Simulation summary

compound; space group; system; theory; remark; result; observed
orthorhombic Y3CoO6; Cmc2_1; -; PBE+U; -; ΔE_f -3.33 eV per atom; -
trigonal Cd2HgS2Se; P3m1; 1.5 GPa; Stillinger-Weber (force field); -; V/N 25.2 A^3/atom; -
monoclinic ordered K0.5Na0.5CrSe2; C2/m; magnetic ordering: ferromagnetic; optB86b-vdW+U; doubtful; electron effective mass 0.38 mₑ; -
cubic PTO (PbTiO3); Pm-3m; 5 GPa; revTPSS; -; computed minimum direct band gap 1.621 eV; -
monoclinic LiCa2Fe2; C2/c; -; PBE; -; "a 9.704 Å; length of lattice vector b 5.825 Å; lattice parameter c 8.221 Å; conventional unit cell angle β 103.3 degrees"; -
AgIn2Sn2; Fmm2; -; TPSS; -; electronic density of states near the Fermi level (within about 0.2 eV) 0.470 states/eV per atom; -
trigonal LaY2AlO6; P3m1; lattice fixed to that of LaY2ScO6; PBE; -; computed minimum direct band gap 2.849 eV; -
orthorhombic ZrCoSi4; Amm2; -; PBEsol; -; electronic density of states near the Fermi level (within about 0.2 eV) 0.545 states/eV per atom; -
tetragonal PbSnZr2O6; P4/mmm; -; PBEsol; -; "a 4.137 Å; lattice parameter c 8.274 Å; density 7.088 g/cc; average nearest-neighbor distance 2.238 Å"; -
orthorhombic TiVO4; Cmmm; -; vdW-DF2; -; "density of states at the Fermi energy 0.559 states/eV per atom; spin polarization around the Fermi energy 100 %; maximum site-projected spin moment 0.989 μ_B"; -
ordered GaSe0.5S0.5; -; atomically thin sheet; PBEsol; -; mean 2D Young's modulus 75.78 N/m; -
rhombohedral gallium(III) oxide (Ga2O3); R3m; lattice fixed to that of Al2O3; HSE06; -; computed minimum direct band gap 5.047 eV; unstrained Ga2O3 (β, C2/m): smallest direct gap = 4.9 eV (ARPES)
tetragonal Fe2Co2PtNi; P4mm; biaxially strained by +2.4% in the (001) plane; PBEsol; -; magnetization M 1.66 μB per atom; -
scheelite-type zirconium orthosilicate; -; biaxially strained by -2% in the (100) plane; PET-OMAD-S (machine-learned potential); -; "energy relative to the unstrained structure 9.820 meV per atom; avg. in-plane stress (+ = tension) -8.287 GPa"; -
hexagonal ordered W0.5Mo0.5NCl; P-6m2; 5 GPa; LDA; -; V/N 12.5 A^3/atom; -
double perovskite Cs2AgInF6; Fm-3m; -; PBEsol; doubtful; harmonic mean of the directional hole effective masses 1.850 mₑ; -
ordered GaTe0.5Se0.25S0.25; -; atomically thin sheet; PBEsol; doubtful; EA 3.92 eV; -
CuAu-I ordered InGaAs2; P-4m2; -0.75% biaxial strain in the (001) plane; PBE; -; "energy relative to the unstrained structure 0.824 meV per atom; avg. in-plane stress (+ = tension) -0.640 GPa"; -
anatase HfO2; I41/amd; -; PBEsol; without LO-TO splitting; highest Γ-point phonon frequency 656 cm⁻¹; HfO2 (monoclinic, P21/c): highest zone-centre phonon = 774 cm⁻¹ (highest Raman-active mode, Raman spectroscopy)
tetragonal Ba2SnTiO6; P4/mmm; (110) biaxial strain, ε_∥ = +3%, ε_⊥ = 0; rigid-ion Morse (force field); -; "energy relative to the unstrained structure 24.23 meV per atom; avg. in-plane stress (+ = tension) 8.872 GPa"; -
monoclinic ordered SnS0.25Se1.5Te0.25; Pm; -; PBE+D3(BJ); -; ΔE_f -0.33 eV per atom; -
trigonal ordered Hf1.5Ti0.5AlC; P3m1; biaxially strained by +1.5% in the (10-10) plane; r2SCAN; -; "lattice parameter c 14.38 Å; density 8.450 g/cc; average nearest-neighbor distance 2.404 Å; min. Hf–1NN distance 2.236 Å; maximum first-shell Hf–neighbour separation r_max 2.264 Å; lattice strain Δd/d_0 of the (10-10) planes -0.622 %"; -
cubic La3MnBr3; Pm-3m; -; PBE; not the ground state; computed E_g 0.00 eV; -
WMoS2Se2; -; sheet, +3.2% uniaxial strain along a shortest lattice vector, other dimensions held; PBE; -; EA 4.19 eV; -